- Al3N2P [P3m1], +3% shear strain between [0001] and [11-20]: PBEsol (remark: without LO-TO splitting) highest optical phonon frequency at Γ 745 cm-1
- GaAlN2 [P4/nmm], +0.8% biaxial strain in the (001) plane: PBEsol average volume per atom 9.0 Å³ per atom